Calculated properties

Task: estimate the optB88-vdW//r2SCAN+rVV10 result for the reaction W(CO)6 → W(CO)5* + CO on NH<sub>2</sub>/NH-terminated amorphous Si<sub>3</sub>N<sub>4</sub> (4.3 NH<sub>2</sub>/nm², 4.3 NH/nm²) (1.16 nm² cell) (remark: r2SCAN+rVV10 missed its lab check on barriers; its edge-sharing tetrahedra may be unusually reactive; one patch of a glass that a learned potential made; the slab has a lower form).
Answer: activation barrier relative to the adsorbed state 1.25 eV and transition-state energy relative to the separated reactants 0.57 eV

Q: What does HSE06-D3(BJ)//r2SCAN+rVV10 give for the reaction H2 → H* + H* (dissociative adsorption) on bare amorphous InGaZnO4 (1.16 nm² cell) (remark: r2SCAN+rVV10 missed its lab check on barriers; one patch of a glass that a learned potential made)?
A: The activation energy E<sub>a</sub> measured from the adsorbed state is 0.21 eV and the transition-state energy relative to the separated reactants is -0.01 eV.

Task: estimate the optB88-vdW//r2SCAN+rVV10 result for the reaction MoOCl4 → MoOCl3* + Cl* at a full inhibitor layer of acetic acid (bound by AcOH → C2H3O2* + ½ H2; 7.4 per nm²), less one molecule per cell, on bare W(110) (1.48 nm² cell) (remark: not checked against measurements; the adsorbed precursor is ionized, so this holds only at about one per cell; the inhibitors move aside, over an unknown barrier; the top may be a constrained point on the way into the layer).
Answer: activation barrier relative to the adsorbed state 1.56 eV

Task: estimate the HSE06-D3(BJ)//r2SCAN+rVV10 result for the etch step (*O)2Si(OH)2 + HF(g) → (*O)SiF(OH)2 + *OH (HF breaking the Si-O back bond) on amorphous SiO<sub>2</sub> surface with an OH density of 4.1 nm⁻² (at a site where one Si atom starts bonded to O at 1.60, O at 1.63, O at 1.64, O at 1.64 Å, 1.45 nm² cell) (remark: r2SCAN+rVV10 missed its lab check on barriers; one patch of a glass that a learned potential made; one site of one small amorphous model; the surface is metastable, as it has a lower form).
Answer: E<sub>a</sub> from the adsorbed state 1.15 eV and transition-state energy relative to the separated reactants 0.57 eV

Q: What does rev-vdW-DF2//r2SCAN+rVV10 give for the reaction Mo(PhEt)2 → Mo(PhEt)* + PhEt* (Mo(PhEt)2 = bis(ethylbenzene)molybdenum) at a full inhibitor layer of aniline (bound by aniline → C6H6N* + ½ H2; 2.6 per nm²) on bare Mo(110) surface (1.54 nm² cell) (remark: not checked against measurements; from a constrained structure, not a true saddle; its electronic state is in doubt; the inhibitors move aside, over an unknown barrier)?
A: The activation barrier relative to the adsorbed state is 6.42 eV.

Task: estimate the optB88-vdW//r2SCAN+rVV10 result for the reaction Mo(CO)6 → Mo(CO)5* + CO on 2×1 reconstruction of Si(100) with one OH and one H coadsorbed on each dimer and OH at the same end of every dimer in a row (1.18 nm² cell) (remark: r2SCAN+rVV10 missed its lab check on barriers).
Answer: activation barrier relative to the adsorbed state 1.29 eV and transition-state energy relative to the separated reactants 0.68 eV

Q: What does r2SCAN+rVV10 give for the reaction Ge-H* + ZnEt2 → Ge-ZnEt* + C2H6 (ligand exchange on a hydrogen-ended surface) on Ge(100)-(2×1), with one H on each dimer atom (1.28 nm² cell) (remark: not checked against measurements)?
A: The E<sub>a</sub> from the adsorbed state is 1.09 eV, the transition-state energy relative to the separated reactants is 0.52 eV, the reverse barrier from the adsorbed products is 2.05 eV and the E<sub>a</sub>,overall incl. desorption (largest energy increase from any state to a later one) is 1.09 eV.

Task: estimate the RPBE//r2SCAN+rVV10 result for the reaction C (second layer) + Si (top layer) → C (top layer) + Si (second layer) (direct exchange between the top two layers; the two bonded atoms swap places directly, with no adatom or vacancy to help) on chlorine-passivated silicon (001) 2×1 surface at −3.0% strain parallel to the surface (2.22 nm² cell) (remark: not checked against measurements).
Answer: E<sub>a</sub> 3.57 eV and reverse activation energy from an intermediate 2.21 eV

Q: What does optB88-vdW//r2SCAN+rVV10 give for the reaction HfCpCl3 → Hf(C5H5)Cl2* + Cl* (HfCpCl3 = trichloro(cyclopentadienyl)hafnium) on amorphous MoO3 with 4.1 OH per nm² (a model of molybdenum's native oxide) (1.46 nm² cell) (remark: r2SCAN+rVV10 missed its lab check on barriers; from a constrained structure, not a true saddle; one patch of a glass that a learned potential made)?
A: The activation barrier relative to the adsorbed state is 0.63 eV and the transition-state energy relative to the separated reactants is -0.57 eV.

Task: estimate the optB88-vdW//r2SCAN+rVV10 result for the reaction Ru(PhEt)(Et-chd·H)* + H2 → RuH(PhEt)* + Et-chd·H2 on Cu2O(100) with 5.6 bridging OH per nm² (a model of copper's native oxide), carrying the product of O-H* + Ru(PhEt)(Et-chd) → O-Ru(PhEt)(Et-chd·H)* (1.43 nm² cell) (remark: not checked against measurements; a lower path may exist; a spin crossing wasn't calculated; an unconfirmed saddle; its electronic state is in doubt; the path was followed in a higher electronic state; the saddle may be that of another motion).
Answer: activation barrier relative to the adsorbed state 0.86 eV and transition-state energy relative to the separated reactants 0.73 eV

Task: estimate the r2SCAN+rVV10 result for the reaction Mg(C5H5)2(g) + H* → MgC5H5* + C5H6(g) (exchange with a surface group; the molecule's C atom bonds to the surface group's H atom, and the rest of the molecule stays on the surface) at a surface N adatom on H-covered AlN(0001)-(2×2) surface with N adatoms (1.00 nm² cell) (remark: not checked against measurements; a higher saddle may lie on the way; the saddle covers only a later part of the step).
Answer: energy barrier measured from the start of the path 1.23 eV, transition-state energy relative to the separated reactants 0.52 eV, reverse barrier from the adsorbed products 0.57 eV and E<sub>a</sub>,overall incl. desorption (largest energy increase from any state to a later one) 1.33 eV

Task: estimate the rev-vdW-DF2//r2SCAN+rVV10 result for the etch step *GaCl2 + *N + HF(g) + HF(g) → *GaCl2-F + *N-H + HF(g) (HF splitting its H-F bond over GaCl2 and N, with a second HF as the proton's relay) on GaN(0001), with three Cl for every four top Ga atoms (1.05 nm² cell) (remark: not checked against measurements; a higher saddle may lie on the way; other bonds change too; the polar slab has an unscreened field; the saddle covers only a later part of the step).
Answer: E<sub>a</sub> from the adsorbed state 1.85 eV, transition-state energy relative to the separated reactants 1.13 eV and E<sub>a</sub>,overall (largest rise from any state to a later one, incl. desorption) 1.85 eV

Q: What does PBE0-D3(BJ) on r2SCAN+rVV10 geometries give for the reaction Si-O + H2O → Si-OH + H-O of one molecule with one Si-O bond in Zn<sub>2</sub>SiO<sub>4</sub> in the amorphous state (at one 1.66 Å bond picked as typical, with the attacked Si bonded to 4 O, and the leaving O to 2 Si and 1 Zn at angles of 120° and 121° to the bond) (remark: barely checked against measurements; a learned potential made the glass; other bonds change too; probably about 0.2 eV too low, to judge by coupled cluster on molecules; the search is unsure in glasses with a metal; the highest of 2 saddles; includes the molecule's move from another atom, where it may react more easily)?
A: The E<sub>act</sub> with respect to the molecule's most favorable state next to the bond is 1.50 eV.

Q: What does r2SCAN+rVV10 give for the etch step HCl(g) → Cl (on 1 Hf) + H (on 1 O) (HCl splitting its H-Cl bond, starting over Hf and O) on amorphous HfO<sub>2</sub> (6.7 F nm⁻²) (1.19 nm² cell) (remark: not checked against measurements; no saddle was found; one patch of a glass that a learned potential made; the barrier from the intact adsorbed state is unknown; the surface is metastable, as it has a lower form)?
A: The energy barrier from the start of the reaction path is 0.00 eV.

Task: estimate the r2SCAN+rVV10 result for the reaction Al-O + H2O → Al-OH + H-O of one molecule with one Al-O bond in Al<sub>2</sub>O<sub>3</sub> in the amorphous state (at one 1.83 Å bond picked for a low transition state and for a low product, with the attacked Al bonded to 5 O, and the leaving O to 3 Al at angles of 118° and 148° to the bond) (remark: barely checked against measurements; a learned potential made the glass; other bonds change too; probably about 0.2 eV too low, to judge by coupled cluster on molecules; the search is unsure in glasses with a metal).
Answer: E<sub>act</sub> with respect to the molecule's most favorable state next to the bond 0.11 eV

Q: What does ωB97M-V//r2SCAN+rVV10 with a CCSD(T) cluster correction give for the reaction H* + H* → H2(g) (recombinative desorption) at the two atoms of one dimer (Si-H and Si-H) on H-covered Si<sub>0.5</sub>Ge<sub>0.5</sub>(001)-2×1, coherently strained to Si (−2.0% in-plane strain) (2.36 nm² cell) (remark: r2SCAN+rVV10 missed its lab check on barriers; one random arrangement of the alloy)?
A: The E<sub>a</sub> is 2.93 eV and the reverse barrier from the adsorbed products is 0.75 eV.